rev-vdW-DF2 run on trigonal AgAuB2C2 (space group P-3m1, #164), -3% biaxial (0001) strain at constant perpendicular cell length finished: mean distance to the nearest neighbour = 1.920 Å, shortest distance from Au to its first shell of neighbours = 2.674 Å, longest distance from Au to its first shell of neighbours = 2.674 Å
PBE run on rhombohedral ordered In0.5Ga0.5N (space group R3m, #160), -3.6% biaxial (0001) strain at constant perpendicular cell length finished: mean distance to the nearest neighbour = 1.974 Å, shortest distance from Ga to its first shell of neighbours = 1.909 Å, longest distance from Ga to its first shell of neighbours = 1.989 Å
PBEsol run on monoclinic HfVSe4 (space group Pc, #7), +1.5% biaxial (001) strain at constant perpendicular cell length finished: mean distance to the nearest neighbour = 2.464 Å, shortest distance from Se to its first shell of neighbours = 2.374 Å, longest distance from Se to its first shell of neighbours = 2.870 Å
PBEsol run on orthorhombic Bi2TiScO6 (space group Amm2, #38), at the lattice parameters of Bi2TiAlO6 finished: mean distance to the nearest neighbour = 1.960 Å, mean distance from the Sc site to its 6 nearest neighbours = 1.992 Å
PBE run on monoclinic Cu2CdHfO4 (space group C2/m, #12), +3% biaxial (001) strain at constant perpendicular cell length finished: mean distance to the nearest neighbour = 1.978 Å, shortest distance from Hf to its first shell of neighbours = 2.105 Å, longest distance from Hf to its first shell of neighbours = 2.166 Å
PBE run on half-Heusler YPdBi (space group F-43m, #216), [110] axis strained by +3%, remaining dimensions unchanged finished: mean distance to the nearest neighbour = 2.918 Å, shortest distance from Bi to its first shell of neighbours = 2.918 Å, longest distance from Bi to its first shell of neighbours = 2.961 Å
PBE run on rhombohedral TiHf3C3N (space group R3m, #160), +2% biaxial (0001) strain at constant perpendicular cell length finished: mean distance to the nearest neighbour = 2.277 Å, shortest distance from Ti to its first shell of neighbours = 2.249 Å, longest distance from Ti to its first shell of neighbours = 2.296 Å
PBEsol run on monoclinic Sr2PtSeO6 (space group C2/m, #12), at the lattice parameters of Sr2PtTeO6 finished: mean distance to the nearest neighbour = 1.991 Å, mean distance from the Se site to its 6 nearest neighbours = 1.844 Å
PBE run on monoclinic CoPtNi2Si4 (space group Pm, #6), +2% biaxial (010) strain at constant perpendicular cell length finished: mean distance to the nearest neighbour = 2.331 Å, shortest distance from Co to its first shell of neighbours = 2.297 Å, longest distance from Co to its first shell of neighbours = 2.880 Å
r2SCAN run on orthorhombic ordered SnS0.25Se0.5Te0.25 (space group Pmmm, #47), under +4.5% shear between [001] and [010] finished: mean distance to the nearest neighbour = 2.947 Å, shortest distance from S to its first shell of neighbours = 2.890 Å, longest distance from S to its first shell of neighbours = 3.048 Å
PBEsol run on hexagonal HfMn6Sn6 (space group P6/mmm, #191), [0001] axis strained by +1.5%, remaining dimensions unchanged finished: mean distance to the nearest neighbour = 2.709 Å, shortest distance from Mn to its first shell of neighbours = 2.658 Å, longest distance from Mn to its first shell of neighbours = 2.752 Å
PBEsol run on CoCu (space group P-6m2), -2.4% biaxial strain in the (11-20) plane, other dimensions held finished: mean distance to the nearest neighbour = 2.415 Å, shortest distance from Cu to its first shell of neighbours = 2.415 Å, longest distance from Cu to its first shell of neighbours = 2.480 Å
PBEsol run on trigonal In2GaP2Sb (space group P3m1, #156), under +1.5% shear between [0001] and [11-20] finished: mean distance to the nearest neighbour = 2.497 Å, shortest distance from P to its first shell of neighbours = 2.356 Å, longest distance from P to its first shell of neighbours = 2.570 Å
PBE run on Mo2SeS3, sheet, -0.8% biaxial strain in its plane finished: mean distance to the nearest neighbour = 2.426 Å, height between the outermost atoms = 3.479 Å, shortest distance from Se to its first shell of neighbours = 2.538 Å, longest distance from Se to its first shell of neighbours = 2.540 Å
PBE+D3(BJ) run on trigonal ordered MoSSe0.75Te0.25 (space group P3m1, #156), +2.25% biaxial (0001) strain at constant perpendicular cell length finished: mean distance to the nearest neighbour = 2.478 Å, shortest distance from S to its first shell of neighbours = 2.417 Å, longest distance from S to its first shell of neighbours = 2.430 Å
PBEsol run on cubic Ag2NiSn (space group Fm-3m, #225), at the lattice parameters of Cu2NiSn finished: mean distance to the nearest neighbour = 2.588 Å, mean distance from the Ag site to its 8 nearest neighbours = 2.588 Å
PBE run on trigonal InGa3Al2N6 (space group P3m1, #156), +2.25% biaxial (0001) strain at constant perpendicular cell length finished: mean distance to the nearest neighbour = 1.975 Å, shortest distance from Ga to its first shell of neighbours = 1.989 Å, longest distance from Ga to its first shell of neighbours = 2.017 Å
PBEsol run on tetragonal TiVO4 (space group P-42_1m, #113), [001] axis strained by -3%, remaining dimensions unchanged finished: mean distance to the nearest neighbour = 1.878 Å, shortest distance from V to its first shell of neighbours = 1.861 Å, longest distance from V to its first shell of neighbours = 1.921 Å
r2SCAN run on tetragonal Ba2ZrNbO6 (space group P4/mmm, #123), at the lattice parameters of Sr2ZrNbO6 finished: mean distance to the nearest neighbour = 2.197 Å, mean distance from the Ba site to its 12 nearest neighbours = 2.896 Å
r2SCAN run on monoclinic TiMo3N4 (space group P2/m, #10), -2.4% biaxial (100) strain at constant perpendicular cell length finished: mean distance to the nearest neighbour = 2.112 Å, shortest distance from N to its first shell of neighbours = 2.094 Å, longest distance from N to its first shell of neighbours = 2.166 Å
PBEsol run on orthorhombic ordered In0.5Al0.5N (space group Pmn2_1, #31), at the lattice parameters of GaAlN2 finished: mean distance to the nearest neighbour = 1.851 Å, mean distance from the In site to its 4 nearest neighbours = 2.039 Å
PBEsol run on monoclinic ordered PdGe0.5Si0.5 (space group P2_1, #4), +3% biaxial (100) strain at constant perpendicular cell length finished: mean distance to the nearest neighbour = 2.515 Å, shortest distance from Pd to its first shell of neighbours = 2.478 Å, longest distance from Pd to its first shell of neighbours = 3.365 Å
PBE+D3(BJ) run on RhTe2 (space group P-3m1), on the lattice of NiTe2 finished: mean distance to the nearest neighbour = 2.614 Å, mean distance from the Rh site to its 6 nearest neighbours = 2.614 Å
PBE run on rhombohedral ordered Ge0.4Si0.6 (space group R3m, #160), +2.4% biaxial (0001) strain at constant perpendicular cell length finished: mean distance to the nearest neighbour = 2.423 Å, shortest distance from Ge to its first shell of neighbours = 2.435 Å, longest distance from Ge to its first shell of neighbours = 2.504 Å